## orthorhombic BaAg2TiO4 (I222)
r²SCAN results
mean on site force constant (Ag): 87 N/m
mean on site force constant (Ba): 75 N/m
mean on site force constant (Ti): 502 N/m
mean on site force constant (O): 162 N/m

## monoclinic InSe
HSE06 with spin–orbit coupling results
undoped Seebeck coefficient (best conducting, 900 K): -201 μV/K
undoped Seebeck coefficient (second, 900 K): -145 μV/K
undoped Seebeck coefficient (third, 900 K): -294 μV/K

## rhombohedral LiTaTeO6 (R3)
r²SCAN results
highest phonon frequency: 940 cm-1
highest longitudinal phonon frequency at gamma: 935 cm-1
mean phonon frequency: 401 cm-1
Debye temperature of the mean phonon frequency: 768 K
widest phonon gap: 112 cm-1
zero point energy: 74.5 meV/atom

## hexagonal PrZn3P3 (P63/mmc)
r2SCAN with spin–orbit coupling results
remark: The undoped crystal's own electrons and holes change the coefficient by 10 μV/K or more up to 10¹⁹ per cm³ at 300 K, up to 10²⁰ at 600 K and up to 10²⁰ at 900 K, and the second set's often at heavier doping and lower temperature too. Those values, of which some even have their sign reversed, hang on the gap, and on giving electrons and holes the same relaxation time. r2SCAN usually makes a gap too narrow. In the DFT code and without spin-orbit coupling, HSE06 gives these bands a gap of 0.46 eV
undoped Seebeck coefficient (a, 300 K): -52 μV/K
undoped Seebeck coefficient (a, 600 K): -50 μV/K
undoped Seebeck coefficient (a, 900 K): -58 μV/K

## Cu2MgSnTe4 (I-42m)
r2SCAN with spin–orbit coupling results
remark: The undoped crystal's own electrons and holes change the coefficient by 10 μV/K or more up to 10¹⁹ per cm³ at 600 K and up to 10²⁰ at 900 K, and the second set's often at heavier doping and lower temperature too. Those values, of which some even have their sign reversed, hang on the gap, and on giving electrons and holes the same relaxation time. r2SCAN usually makes a gap too narrow. HSE06 gives these bands a gap of 0.75 eV
undoped Seebeck coefficient with scattering by density of states (300 K): -344 μV/K
undoped Seebeck coefficient with scattering by density of states (600 K): -150 μV/K
undoped Seebeck coefficient with scattering by density of states (900 K): -77 μV/K

## WP2 (Cmc21)
HSE06 with spin–orbit coupling results
undoped Seebeck coefficient (c, 300 K): 12 μV/K
undoped Seebeck coefficient (c, 600 K): 18 μV/K
undoped Seebeck coefficient (c, 900 K): 20 μV/K

## NiMnTi2O6 (R3)
r2SCAN+U and HSE06 results
elastic constant (C11): 335 GPa
elastic constant (C12): 163 GPa
elastic constant (C13): 115 GPa
elastic constant (C33): 265 GPa
elastic constant (C44): 72.7 GPa
elastic constant (C14): 8.4 GPa

## monoclinic Na2ZnGeO4 (Pc), free carriers (electrons)
HSE06 with spin–orbit coupling results
highest power factor over relaxation time (300 K): 2.6 ×10¹⁰ W/(m K² s)
highest power factor over relaxation time (600 K): 7.2 ×10¹⁰ W/(m K² s)
highest power factor over relaxation time (900 K): 13 ×10¹⁰ W/(m K² s)

## monoclinic Ca2ZnSnF8 (P2/m)
HSE06 results
electronic permittivity: 2.57
refractive index: 1.60
birefringence: 0.030
reflectance below the gap: 0.054
electronic polarisability: 13.3 Å³ per formula unit

## orthorhombic KVO(PO4) (P212121)
r2SCAN+U and HSE06 results
strongest infrared line: 1044 cm-1
strongest infrared line's intensity: 877 km/mol
total infrared intensity: 4821 km/mol
highest polar longitudinal frequency: 1172 cm-1

## tetragonal SrSiP2 (I-42d), valence-band holes
HSE06 with spin–orbit coupling results
Seebeck coefficient at 300 K (doping 1e+18 per cm³): 388 μV/K
Seebeck coefficient at 300 K (doping 1e+19 per cm³): 199 μV/K
Seebeck coefficient at 300 K (doping 1e+20 per cm³): 63 μV/K

## orthorhombic Rb2LiAlBi2 (Ibam)
r2SCAN+rVV10 results
volume: 33.5 Å³/atom

## hexagonal Zn2In2S5 (P63mc)
r2SCAN+rVV10 and r2SCAN results
remark: signs depend on the cell's orientation
piezoelectric stress coefficient (e15): 0.09 C/m²
piezoelectric stress coefficient (e31): 0.19 C/m²
piezoelectric stress coefficient (e33): 1.09 C/m²

## orthorhombic GaGeF5 (Immm), valence-band holes
HSE06 with spin–orbit coupling results
highest power factor over relaxation time (300 K): 16 ×10¹⁰ W/(m K² s)
highest power factor over relaxation time (600 K): 31 ×10¹⁰ W/(m K² s)
highest power factor over relaxation time (900 K): 41 ×10¹⁰ W/(m K² s)

## corundum-type Lu2S3
r²SCAN results
volume: 23.7 Å³/atom

## cubic HfNiGe (F-43m)
r²SCAN results
largest Pockels coefficient: 1.53 pm/V
largest n3r: 114 pm/V
largest n3r over the permittivity along the field: 5.15 pm/V
refractive index: 4.202